Calculated properties

When the gas-phase silylation Co(tmeda)Cl2 + Si2H6 → Co(tmeda)(SiH3)Cl + SiH3Cl (tmeda: tetramethylethylenediamine) is calculated with ωB97X-D3(BJ), the d(Co-Cl) for the reacting bond of reactant 1 is 2.21 angstrom, the Mayer bond order of the first reactant's reacting cobalt–chlorine bond is 0.85, the first reactant's Hirshfeld charge on cobalt is 0.26 e, the length of the reacting Si–Si bond in the second reactant is 2.33 angstrom, the Mayer bond index of the reacting Si–Si bond of the second reactant is 0.95 and the second reactant's Hirshfeld charge on the reaction-site silicon atom is 0.2 e.
We ran ωB97X-D3(BJ) on gaseous CoClBr (name: bromochlorocobalt) and found that its internuclear separation R(Co–Cl) is 2.093 angstrom, its internuclear separation R(Co–Br) is 2.224 angstrom and its bond angle ∠(Br–Co–Cl) is 180 deg.